DFT results

- β-molybdenum digermanide in I4/mmm, #139, vanadium substitutional on Mo, substituted fraction x = 1/9: PBEsol substitution energy 0.04 eV
- palladium diselenide (PdSe₂) in Pa3̄, #205, Lu_{Pd} defect, substituted fraction x = 1/8: LDA (remark: doubtful: it includes the strain energy of another functional's geometry) substitution energy -2.03 eV
- HfGeS in P4/nmm, Ga substituting for Ge, 1 in 8: r2SCAN substitution energy -0.32 eV
- Al₃Pd₅ in Pbam, #55, Au_{Pd} defect (next to 5 Al and 7 Pd), substituted fraction x = 1/20: rMS-RPBEl (remark: doubtful: it includes the strain energy of another functional's geometry) substitution energy 0.69 eV
- Pt₂Si₃Y₃ in Cmcm, #63, Al_{Si} defect (9-fold site), substituted fraction x = 1/18: HSE06 substitution energy 0.99 eV
- ZrTiPd2Cu2In2 in P-4m2, Pb substituting for In (14-fold site), 1 in 8: r2SCAN substitution energy 0.72 eV
- C₆Cr₂₃ in Fm3̄m, #225, Fe_{Cr} defect (12-fold site), substituted fraction x = 1/23: r2SCAN substitution energy -0.37 eV
- Au₄Ti in C2/m, #12, Sb_{Au} defect, substituted fraction x = 1/24: r2SCAN substitution energy 1.55 eV
- Te4O9 in R-3, As substituting for Te (6-fold site), 1 in 8: HSE06+D3(BJ) (remark: doubtful: it includes the strain energy of another functional's geometry) substitution energy 1.76 eV
- Cl₆In₂NaSc in R3, #146, Mg_{In} defect (site 2 of 2), substituted fraction x = 1/8: HSE06 substitution energy 0.12 eV
- BeCd₄Te₅ in Cm, #8, S_{Te} defect (next to 1 Be), substituted fraction x = 1/15: LDA (remark: doubtful: it includes the strain energy of another functional's geometry) substitution energy -0.70 eV
- CaPdAu in C2/m, Cd substituting for Au, 1 in 12: r2SCAN substitution energy 0.48 eV